Computed values

PBEsol on rescaled r²SCAN geometries (VASP) run on elemental silicon (Si) (space group P6₃/mmc), O substituting for Si at the I3-type (T2) stacking fault on the (0001) plane, in the q = 0 charge state (remark: not checked against measurements) finished: segregation energy at the site closest to the fault plane (negative = bound) = 0.036 eV, segregation energy at the lowest-energy site near the fault (negative = bound) = 0.021 eV
RPBE on r²SCAN geometries run on Ti (space group P63/mmc), S on Ti's site at the top of the slip by 1/3[-12-10] on (10-10) (remark: not checked against measurements; a lower structure may be missing) finished: segregation energy at the site closest to the fault plane (negative = bound) = -0.139 eV, segregation energy at the lowest-energy site near the fault (negative = bound) = -0.643 eV
PBEsol on r²SCAN geometries run on hafnium(III) nitride (HfN) (space group Fm3̄m), substitutional Sc on the Hf site at the coherent (111) twin boundary with the mirror plane on the cation layer (remark: not checked against measurements) finished: segregation energy at the site closest to the fault plane (negative = bound) = 0.359 eV, segregation energy at the lowest-energy site near the fault (negative = bound) = -0.003 eV
r²SCAN (VASP) run on gold (Au) (space group Fm3̄m), Pt substituting for Au at the (111) coherent twin boundary (remark: not checked against measurements) finished: segregation energy at the site closest to the fault plane (negative = bound) = 0.037 eV, segregation energy at the lowest-energy site near the fault (negative = bound) = 0.023 eV
PBEsol on r²SCAN geometries run on hafnium metal (Hf) (space group P6₃/mmc), Ni substituting for Hf at the I2 intrinsic stacking fault on (0001) (remark: not checked against measurements; the reference site may not be converged; a lower structure may be missing) finished: segregation energy at the site closest to the fault plane (negative = bound) = -0.074 eV, segregation energy at the lowest-energy site near the fault (negative = bound) = -0.185 eV
PBEsol on rescaled r²SCAN geometries (VASP) run on cadmium(II) selenide (CdSe) (space group P6₃mc), Li interstitial at the (0001) I2 stacking fault, in the q = +1 charge state (remark: not checked against measurements; uncertain by about 0.01 eV from the potential step across the fault) finished: minimum segregation energy over sites in the planar fault, for the side of the polar fault on which the defect has the lower energy, negative if bound to the fault = -0.115 eV
RPBE on rescaled rev-vdW-DF2 geometries run on Sc in place of one Ni atom in the top plane of the Ni-terminated δ-Ni2Si(100) surface, axes b < a < c (remark: the same calculation in rev-vdW-DF2 missed its lab check on pure metals) finished: energy of segregation from the corresponding site 4.4 Å deep to this site (negative if favorable) = -0.97 eV
r²SCAN+rVV10 on rescaled rev-vdW-DF2 geometries run on Mo_Al in NiAl(100) (Al termination, depth 2.9 Å) (remark: the same calculation in rev-vdW-DF2 missed its lab check on pure metals) finished: energy of segregation from the corresponding site 5.7 Å deep to this site (negative if favorable) = -0.17 eV